Computed values

SOGGA run on SrSn2Ge2, film, in (11-20) orientation,, about 10 Å thick (on the ordered crystal's own axes), with Pb for the outermost Sn finished: work function = 3.7 eV